| Compound | System | Functional | Remark | BE(C 1s) relative to E_vac of the surface prior to adsorption (single-line experimental calibration) [eV] |
|---|---|---|---|---|
| SiO2(101) (α-cristobalite, OSiMe3: 2.4 nm⁻², OH: 2.4 nm⁻²) | C atom (in a molecule with no bond to the surface; bonded to 3 H and O; C-O 1.39 Å; one of 3 alike) of intact adsorbed Hf(OMe)4, areal coverage of 0.61 per square nanometer | r2SCAN ΔSCF on r2SCAN+rVV10 geometries | its lab check passed, but had no case like this; one of several forms of this termination | 291.53 |